DFT results

[r²SCAN+rVV10] Al2MnTe4 (space group I-42m), applied [001]–[110] shear of +1.12%: maximum local spin moment = 4.467 μB, energy difference ΔE with respect to the unstrained lattice = 0.250 meV per atom, stress in shear = 0.230 GPa
[HSE12] EuPo (space group Fm-3m): maximum local spin moment = 7.003 μB
[MS-PBEl] GaCe3N (space group Pm-3m): maximum local spin moment = 0.663 μB
[LDA] V2MgBr6 (space group C2/m) (remark: not the ground state): maximum local spin moment = 3.142 μB
[r2SCAN] VAlGaInAs4 (space group Pm), [100] axis strained uniaxially by +2.4%: maximum local spin moment = 1.934 μB, energy difference ΔE with respect to the unstrained lattice = 3.699 meV per atom, uniaxial stress (+ tensile, − compressive) = 2.050 GPa
[vdW-DF-C09] AuFeF6 (space group R-3): maximum local spin moment = 3.690 μB
[r²SCAN+SOC] NdCsO2 (space group R-3m), at 4 GPa: maximum local spin moment = 2.651 μB, maximum on-site orbital magnetic moment (absolute value) = 0.567 μB
[r²SCAN+SOC] MnS (space group I-4m2): maximum local spin moment = 4.326 μB, maximum on-site orbital magnetic moment (absolute value) = 0.001 μB [lab value: MnS (α, Fm-3m): ordered moment 5 μB (for Mn, low temperature, neutron diffraction)]
[TM] PdIrBa2O6 (space group Fm-3m) (remark: not the ground state; doubtful: a missing or small moment may come from starting with too little spin, or none): maximum local spin moment = 0.000 μB
[BEEF-vdW] GdScO3 (space group Pnma), -3% uniaxial strain along [001], other dimensions held: maximum local spin moment = 6.759 μB
[PBEsol+U] MoFr2OI5 (space group I4mm), [110] axis strained uniaxially by -4.5% (remark: not the ground state): maximum local spin moment = 1.045 μB
[mBEEF] CoCu2SiSe2Te2 (space group C2) (remark: not the ground state): maximum local spin moment = 2.312 μB
[AM05+U] Sc2NbVO7 (space group Cm): maximum local spin moment = 1.801 μB
[HSEsol] WTi6O12 (space group R-3): maximum local spin moment = 0.685 μB
[PBEsol+U] MnRb2Cl5Br (space group I4mm): maximum local spin moment = 3.442 μB
[HSE06] CrCoCu2O4 (space group C2/m): maximum local spin moment = 2.827 μB